Simulation summary

Task: estimate the r2SCAN on r2SCAN+rVV10 geometries result for a surface Al atom (bonded to 3 O, and to F of the adsorbate; 0.4 Å above the adsorbate-free surface's top heavy atom) beside intact adsorbed BF3 on bare α-Al2O3(0001) (coverage 0.73 per nm²) (remark: partly dissociated, with a bond stretched by over 18%).
Answer: ground-state q_Bader(Al) 2.48 e and final-state Bader charge of Al, including the core-hole charge 2.99 e

Q: What does r2SCAN on r2SCAN+rVV10 geometries give for an Al atom (bonded to 3 C, and to 2 Ni and Al of the surface) of intact adsorbed AlMe3 on bare NiAl (110) substrate (θ = 1.08 nm⁻²)?
A: The ground-state q_Bader(Al) is 2.14 e, the final-state Bader charge of Al, including the core-hole charge is 1.55 e and the core-hole-induced increase in the adsorbate's Bader electron count (overestimates CT) is 1.13.

Q: What does r2SCAN on r2SCAN+rVV10 geometries give for a surface Al atom (bonded to 6 Al, and to Cl of the adsorbate; 0.3 Å above the adsorbate-free surface's top heavy atom) beside the adsorbed product of the step MoCl5 → MoCl4* + Cl* on uncovered (111) face of aluminum (θ = 0.91 nm⁻²) (remark: the product may have lower forms)?
A: The ground-state q_Bader(Al) is 0.84 e and the final-state Bader charge of Al, including the core-hole charge is -0.42 e.

Q: What does r²SCAN give for an Al atom inserted into amorphous ZrO₂ (q = +3, cell-to-cell mean) (remark: a learned potential made the glass)?
A: The Bader charge of Al at the migration saddle point is 2.56 e, the net spin moment at the transition state of migration is 0 Bohr magnetons, the distance between Al and the closest neighboring atom in the activated state of migration is 1.72 Å and the deformation energy of the glass at the diffusion transition state is 6.72 eV.

Task: estimate the r²SCAN result for Os on Al's site in wurtzite AlN in P63mc (charge +1).
Answer: q_Bader(Al) for one atom 4.7 Å from the defect center 2.40 e

Task: estimate the r2SCAN on r2SCAN+rVV10 geometries result for an Al atom (bonded to 4 C) of intact adsorbed Al2Me6 on (101) face of alpha-cristobalite SiO₂ carrying 4.9 hydroxyls per square nanometre as single silanols (θ = 0.61 nm⁻²) (remark: partly dissociated, with a bond stretched by over 18%).
Answer: ground-state q_Bader(Al) 2.27 e, final-state Bader charge of Al, including the core-hole charge 2.25 e and core-hole-induced increase in the adsorbate's Bader electron count (overestimates CT) 0.07

Q: What does r²SCAN give for an Al atom occupying an Ti site in amorphous Ti₄₂C₁₇N₄₁ (mean of the per-site values) (remark: a learned potential made the glass)?
A: The net Bader charge of Al is 2.49 e, the Bader region volume of the Al atom is 3.8 Å3, the local magnetic moment of Al is 0.0 Bohr magnetons and the NN distance around Al is 1.86 Å.

Q: What does r2SCAN on r2SCAN+rVV10 geometries give for an Al atom (in C2H6Al; bonded to 2 C, and to 4 W of the surface) of the adsorbed product of the step AlMe3 → AlMe2* + Me* on bare W(110) (coverage 0.88 per nm²) (remark: the product may have lower forms)?
A: The ground-state q_Bader(Al) is 1.82 e, the final-state Bader charge of Al, including the core-hole charge is 0.82 e and the core-hole-induced increase in the adsorbate's Bader electron count (overestimates CT) is 1.75.

Task: estimate the r²SCAN result for an extra Al atom in H-free amorphous silicon oxycarbide with 9% C (net charge 0, mean of per-cell minimum-energy sites) (remark: the glass is a bond-switching model).
Answer: net Bader charge of Al 2.07 e and net magnetic moment (spin) 1 Bohr magnetons

Q: What does r²SCAN give for an Al atom inserted into amorphous MgAl₂O₄ (q = 0, cell-to-cell mean) (remark: a learned potential made the glass; charge or spin leaves the guest in some cells)?
A: The Bader charge of Al at the migration saddle point is 1.11 e, the net spin moment at the transition state of migration is 1 Bohr magnetons, the distance between Al and the closest neighboring atom in the activated state of migration is 1.78 Å and the deformation energy of the glass at the diffusion transition state is 5.29 eV.

Task: estimate the r2SCAN (VASP) result for Au-site Al at the (111) ISF in cubic Au (gold) in Fm3̄m.
Answer: QTAIM charge of Al in the site adjacent to the fault plane 1.8 e, distance from Al on the site closest to the fault plane to its nearest Au neighbor 2.867 Å, Al off-site displacement (site nearest the fault plane) 0.01 Å, net atomic charge of Al from Bader analysis, far from the fault 1.8 e, minimum Al–Au distance far from the fault plane 2.865 Å and off-center displacement of Al far from the fault 0.00 Å

Task: estimate the r²SCAN result for an Al atom inserted into amorphous HfSiO₄ (q = +3, cell-to-cell mean) (remark: a learned potential made the glass).
Answer: Bader charge of Al at the migration saddle point 2.59 e, net spin moment at the transition state of migration 0 Bohr magnetons, distance between Al and the closest neighboring atom in the activated state of migration 1.76 Å and deformation energy of the glass at the diffusion transition state 6.96 eV

Q: What does r²SCAN give for Al on Ga's site next to Al on Ga's site in InGaZnO4 in P2/m (Ga and Zn ordered in rows, charge 0, atom: Al with 5 O at 1.81 to 2.07 Å, part of the defect)?
A: The Al Bader charge q (ground state) is 2.50 e.

Q: What does r2SCAN on r2SCAN+rVV10 geometries give for a surface Al atom (bonded to 6 Ru and 4 Al, and to F of the adsorbate; level with the adsorbate-free surface's top heavy atom) beside intact adsorbed BF3 on bare RuAl(110) (coverage 1.00 per nm²)?
A: The ground-state q_Bader(Al) is 1.93 e and the final-state Bader charge of Al, including the core-hole charge is 0.58 e.

Task: estimate the rev-vdW-DF2 result for single Al atom on S-deficient freestanding monolayer 1H-TaS₂, one S atom removed from the top surface (adsorption from the upper side, relaxed).
Answer: net Bader charge of Al 1.04 e, Hirshfeld spin population of Al, N↑ − N↓ 0.00 Bohr magnetons, net magnetic moment (spin) 0 Bohr magnetons, shortest Al–S interatomic distance 2.31 Å and shortest Al–Ta interatomic distance 2.71 Å

Task: estimate the r²SCAN result for an Al atom inserted into amorphous MgSiO₃ (q = +3, cell-to-cell mean) (remark: a learned potential made the glass).
Answer: Bader charge of Al at the migration saddle point 2.59 e, net spin moment at the transition state of migration 0 Bohr magnetons, distance between Al and the closest neighboring atom in the activated state of migration 1.76 Å and deformation energy of the glass at the diffusion transition state 8.57 eV